At the DFT-LDA level, Ge5Si (P-62m) shows a frequency of the lowest Γ-point optical mode (negative values denote imaginary frequencies) of 58.66 cm^-1.
According to GGA-PBE, PdSb2 (Pa-3) has a frequency of the lowest Γ-point optical mode (negative values denote imaginary frequencies) of 58.95 cm^-1.
According to GGA-PBEsol, TiSi2O6 (C222) ((001) biaxial strain, ε = +1.5%) has a frequency of the lowest Γ-point optical mode (negative values denote imaginary frequencies) of 10.72 cm^-1, an ε∞ (isotropic average) of 2.767 and a direction-averaged n(0) of 1.663.
At the PBE+D3(BJ) level, Al2AsSb (R3m) (+1.5% biaxial strain in the (0001) plane, other dimensions held) shows a frequency of the lowest Γ-point optical mode (negative values denote imaginary frequencies) of 60.49 cm^-1.
According to PET-OMAD-S+D3(BJ) (machine-learned potential), ordered HfS1.75Se0.25 (Pm) has a frequency of the lowest Γ-point optical mode (negative values denote imaginary frequencies) of 24.80 cm^-1.
According to PET-OMat-S (machine-learned potential), NiAgSn2Al2 (P-6m2) has a frequency of the lowest Γ-point optical mode (negative values denote imaginary frequencies) of -122.1 cm^-1.
At the GFN1-xTB (tight binding) level, gallium arsenide ((001) biaxial strain, ε∥ = +2%, ε⊥ = 0) shows a frequency of the lowest Γ-point optical mode (negative values denote imaginary frequencies) of 197.2 cm^-1.
According to PET-MAD-S 1.6+D3(BJ) (machine-learned potential), trigonal tellurium ((0001) biaxial strain, ε = -0.8%) has a frequency of the lowest Γ-point optical mode (negative values denote imaginary frequencies) of 85.08 cm^-1.
According to r²SCAN, Ge2Si (I-4m2) has a frequency of the lowest Γ-point optical mode (negative values denote imaginary frequencies) of 83.41 cm^-1.
According to DFT-LDA, SnOS (P213) has a frequency of the lowest Γ-point optical mode (negative values denote imaginary frequencies) of 104.5 cm^-1.
According to GGA-PBEsol, a two-dimensional structure of SnZnTe2 (+1.5% in-plane biaxial strain) has a frequency of the lowest Γ-point optical mode (negative values denote imaginary frequencies) of 25.75 cm^-1.
At the SevenNet-0 (machine-learned potential) level, NbCo2 (Fd-3m) (in the MoCo2 lattice) shows a frequency of the lowest Γ-point optical mode (negative values denote imaginary frequencies) of 76.14 cm^-1.